Calculated properties

We ran rev-vdW-DF2 with HSE06 band edges on an argon interstitial defect (Ar_i) in alpha-GeTe (chemical potentials referenced to the elemental phases) (remark: a lower state may be missing; the guest may have taken a host atom's site; not checked against measurements) and found that its formation energy with Fermi level in mid gap is 2.86 eV and its most stable charge with Fermi level in mid gap is 0.00 e.
We ran LAK on rock-salt TiC (geometry optimized at the r²SCAN level) and found that its ballistic conductance per area (across the (001) plane) is 0.306 ×10¹⁵ S/m², its ballistic conductance per area (across the (110) plane) is 0.323 ×10¹⁵ S/m² and its ballistic conductance per area (across the (111) plane) is 0.337 ×10¹⁵ S/m².
When the gas-phase dissociative electron attachment e⁻ + MoCl(NCMe) → MoCl⁻ + MeCN (NCMe: acetonitrile) is calculated with PBE0-D3(BJ)//ωB97X-D3(BJ) (remark: not checked against measurements; a ground state's spin is unsure), the thermochemical threshold energy at 0 K is 0.35 eV.
We ran RPBE on Cu substituting for Al at the asymmetric 31° grain boundary (-5 -3 4)/(-3 2 1) in θ-CuAl2 (antisites at 3.63 at./nm² in the lowest-energy distribution found) (remark: not checked against measurements) and found that its segregation energy from a substitutional site in bulk CuAl2 (negative if bound) (mean per antisite atom) is -0.56 eV.
When an H atom (neighbours In at 1.72 Å (which has 4 O); nearest O at 2.66 and 2.71 Å) at interstitial H (charge -1; as H on metal; nearest metals In at 1.7 Å, Ga at 2.9 Å, In at 2.9 Å, Ga at 3.4 Å and Ga at 3.5 Å) in amorphous InGaZnO4 of low density (5.53 g/cm³) is calculated with r2SCAN (remark: such values missed their lab check, which had only other elements; a learned potential made the glass; usually not the lowest form at this charge; includes a lasting rearrangement of the glass), the quadrupole coupling C_Q of ²H is 0.062 MHz and the field-gradient asymmetry η is 0.02.
When rutile-phase TiO2 (P42/mnm phase, (001) film at 25% of the coherency strain on IrO2, ideal rutile frame with a ≤ b) is calculated with PBEsol on r2SCAN+rVV10 geometries (remark: this method missed its lab check), the optical permittivity along a is 7.47, the optical permittivity along b is 7.47 and the optical permittivity along c is 8.81.
We ran rev-vdW-DF2 on further O atom added to Ru(0001) with an existing O coverage of 7.5 atoms nm⁻² (surface cell area 1.59 nm²) (remark: this method missed its lab check on clean surfaces; the clean surface's cell may differ in width) and found that its change in adsorption energy from the clean surface (positive if weaker) is 0.73 eV.
We ran rev-vdW-DF2//r2SCAN+rVV10 on Ta(NMe2)5 adsorbed on bare α-Al2O3(0001) (coverage 0.73 per nm², intact) (remark: not checked against measurements; partly dissociated, with a bond stretched by over 18%; at best metastable, as a reacted form is lower in r2SCAN+rVV10) and found that its adsorption energy (negative if bound) is -2.30 eV.
We ran LAK on r2SCAN geometries on an O atom (bonded to 1 In and 2 Ga at 1.80 to 2.19 Å) in amorphous 2:2:1 indium-gallium-zinc oxide (no defects, quench #5) (remark: such values missed their lab check; a learned potential made the glass) and found that its quadrupole coupling C_Q of ¹⁷O is 4.81 MHz.
When LaPd [#63] is calculated with PBEsol (remark: not checked against measurements), the squared Drude plasma energy (along a) is 22.6 eV², the squared Drude plasma energy (along b) is 17.4 eV² and the squared Drude plasma energy (along c) is 29.2 eV².
When the decomposition of CHC(CH)CH* to CHCCH* + CH* on the Si-terminated (10-11) facet of hexagonal-phase MoSi2 is calculated with harmonic transition-state theory on r2SCAN+rVV10//rev-vdW-DF2 (remark: the same calculation in rev-vdW-DF2 missed its lab check on barriers; the surface itself rearranges), the log10 of the forward rate constant in s⁻¹ (200 °C) is -1.4, the log10 of the forward rate constant in s⁻¹ (300 °C) is 1.2, the log10 of the forward rate constant in s⁻¹ (400 °C) is 3.1 and the log10 of the backward rate constant in s⁻¹ (300 °C, per site at unit coverages) is -0.6.
We ran LDA on ferroelectric Pca21-phase Hf0.75Zr0.25O2 with uncompensated V_O (4.69% of O sites) (stress-free cell, one SQS of composition Hf24Zr8O61, uniform +P to -P reversal, polar ↔ spacer layers) (remark: not checked against measurements; an electronic state is unsure) and found that its energy of the reversed state relative to the start, with the dopants left in place is 8.9 meV per formula unit.
We ran RPBE on Rh_4 cluster on the clean RuAl(110) surface (no reaction with the surface) (remark: the same calculation in r2SCAN+rVV10 missed its lab check; a larger cell may hold a lower, longer shape) and found that its energy of the heaped or upright form less the flat-lying form is 1.29 eV.
We ran RPBE//rev-vdW-DF2 on CF3C(O)O adsorbed on Ir(211) (remark: the same calculation in rev-vdW-DF2 missed its lab check) and found that its formation energy (against H2O(g), CH4(g), HF(g) and H2(g)) is 4.40 eV.
When the coherent (111) twin boundary in BN [#216] (rotational twin, under 2% in-plane biaxial compression) is calculated with PBEsol on r2SCAN geometries, the step in an electron's potential energy across the fault (going towards the cation face) is 0.024 eV.
We ran r2SCAN on a Ga atom (bonded to 5 O; 3.15 Å from the defect) at interstitial H (charge +1; as a hydroxyl; nearest metals Zn at 2.4 Å, Ga at 2.6 Å, Ga at 2.6 Å, Zn at 2.8 Å and Zn at 2.8 Å) in amorphous Ga-Zn-O with Ga:Zn = 5:1 (remark: such values missed their lab check; a learned potential made the glass) and found that its quadrupole coupling C_Q of ⁷¹Ga is -16.0 MHz and its field-gradient asymmetry η is 0.49.